DFT results

crystal & theory & remark & activation energy for Ru vacancy migration along [1$\bar{1}$00] [eV] & activation energy for Ru vacancy migration along [11$\bar{2}$$\bar{3}$] [eV] & Ru self-interstitial migration energy along [1$\bar{1}$00] [eV] & Ru self-interstitial migration energy along [11$\bar{2}$$\bar{3}$] [eV] \\
\hline
self-diffusion along a symmetrical (11$\bar{2}$2)[1$\bar{1}$00] tilt grain boundary in hexagonal close-packed ruthenium & PBEsol & the same calculation in r2SCAN missed its lab check & 1.94 & 1.11 & 1.92 & 0.35 \\